Computed values

Ga2CaI6 (space group R-3) was studied in r²SCAN+rVV10, where its total magnetic moment per atom equals 0.00 Bohr magnetons per atom.